According to rev-vdW-DF2//r2SCAN+rVV10, the reaction CCTBA → Co2(CO)5(C6H10)* + CO (CCTBA = dicobalt hexacarbonyl tert-butylacetylene) at a full inhibitor layer of (dimethylamino)trimethylsilane (bound by SiMe3(NMe2) + H* → SiC3H9* + C2H7N; 2.8 per nm²), less one molecule per cell, on OH-terminated amorphous SiO2 (4.1 OH nm⁻²) (slab cell with a surface area of 1.45 nm²) (remark: not checked against measurements; one patch of a glass that a learned potential made; the slab has a lower form) has a final-state energy with products adsorbed, relative to reactants at infinite separation of 0.72 eV and a reaction energy from the separated reactants to the separated products of 0.84 eV.